{"compound": "TiSiO4", "space_group": "Cmmm", "system": "(100) surface, 9.4 Å film", "method": "GGA-PBE", "electron affinity [eV]": 6.75}
{"compound": "GaInAsSb", "space_group": "No. 156", "system": "(11-20) surface plane, 6.6 Å thick film", "method": "MS2", "electron affinity [eV]": 4.37}